Pd2Au16In9 in No. 107, dopants close together by r2SCAN+SOC (remark: doubtful: it includes the strain energy of another functional's geometry) → energy of the pair relative to the two isolated defects 0.015 eV